Simulation summary

Crystal & Space group & System & Theory & Remark & Result \\
\hline
pristine Mo(110) & - & band of the antisymmetric deformation of CH3 bonded to three Mo (the higher in wavenumber of 2 such; one mode per cell) at the reacting site after the step InMe3 → InMe2* + Me*, in-plane cell area of 1.1 nm² & DFT-PBEsol & such values missed their lab check in r2SCAN+rVV10; the product may have lower forms & harmonic wavenumber 1248 cm-1 \\
alpha-quartz silica & P3$_2$21 & Al–vacancy complex (Al$_{Si}$–V$_{O}$), overall spin moment 0 μB when the defect charge is +1, 1 μB when it is 0, metastable arrangement when it is +1 & HISS & it has rearranged away from the named sites; one charge is never the lowest (negative U); such values missed their lab check & relaxation energy (charge +1, from the geometry of charge 0) 3.25 eV; relaxation energy (charge 0, from the geometry of charge +1) 3.08 eV \\